Computed values

| Formula | Case | Theory | Remark | Ionization potential [eV] |
|---|---|---|---|---|
| WMoSe3Te | atomically thin sheet | HSE06@PBE | doubtful | 5.41 |
| In8Te2Se5S | sheet, +1.5% uniaxial strain in its plane, at right angles to a shortest lattice vector | PBEsol | - | 5.78 |
| O3Br | sheet | vdW-DF-C09 | - | 8.14 |
| HfSn2Se6 | sheet | optB88-vdW | - | 6.44 |
| W2S3Se | atomically thin sheet, ε = +4% along the shortest lattice translation, zero transverse strain | PBE | doubtful | 5.28 |
| HfPtSSe3 | sheet, +2% biaxial strain in its plane | HSE06@PBE | doubtful | 6.02 |
| Ti2SSe3 | sheet, on the lattice of Sn2SSe3 | LDA | - | 6.21 |
| WMoS4 | atomically thin sheet | SCAN | - | 6.02 |
| As2Te3 | atomically thin sheet, biaxial in-plane strain ε = +2.4% | PBE | - | 4.98 |
| WS2 | sheet, +2% uniaxial strain in its plane, at right angles to a shortest lattice vector, other dimensions held | HSE06@PBE | - | 5.92 |
| Zn2In2O5 | sheet | PBE | - | 8.03 |
| TeI | atomically thin sheet, biaxial in-plane strain ε = -0.75% | r2SCAN | - | 5.58 |
| Sn2SSe | sheet | LDA | - | 4.43 |
| WSe2 | atomically thin sheet | r2SCAN | - | 5.32 |
| Hg2In2O5 | atomically thin sheet | PBEsol | - | 7.41 |
| Ge2SeS | sheet | LDA | - | 4.50 |
| Sn3PbS2Se2 | atomically thin sheet, biaxial in-plane strain ε = +0.75% | optB88-vdW | doubtful | 4.63 |
| BiSbTe3 | atomically thin sheet | r2SCAN | doubtful | 5.35 |
| W2Se3Te | atomically thin sheet | rSCAN | doubtful | 5.43 |
| GeSSe | sheet | PBE+rVV10L | - | 5.78 |
| MoSe2 | atomically thin sheet | r2SCAN | - | 5.55 |
| CaI2 | atomically thin sheet | HSE06@PBE | - | 7.27 |
| BiSbS3 | atomically thin sheet, biaxial in-plane strain ε = +0.8% | HSE06@PBE | doubtful | 6.59 |
| In8Te4Se3S | atomically thin sheet, biaxial in-plane strain ε = +1.5% | PBE0@PBE | doubtful | 6.17 |